Calculated properties

HgBeSe2 in I-42d, (110) surface by r2SCAN+rVV10 => γ_surf 0.47 J/m^2
Mg5Ga2 in Ibam by r²SCAN => E_f -0.14 eV atom⁻¹; vs observed: formation enthalpy -76.3 kJ/mol, or -0.11297 eV/atom (referred to solid Mg and solid Ga)
SnSb3 in R-3m by r2SCAN+rVV10 => V/N 29.9 Å³ per atom
L12 CoNi3 in Pm-3m by r2SCAN, harmonic => lowest zone-centre optical mode frequency calculated with r2SCAN (negative if imaginary) 208 1/cm, ω_max(Γ) (r2SCAN, no LO-TO splitting) 287 1/cm, lowest cell-doubling phonon frequency (r2SCAN, negative if imaginary) 150 1/cm, largest imaginary phonon frequency (r2SCAN, given as negative, 0 if none) 0 1/cm, phonon cutoff frequency from r2SCAN 297 1/cm, avg. phonon freq. (DFT, r2SCAN) 204 1/cm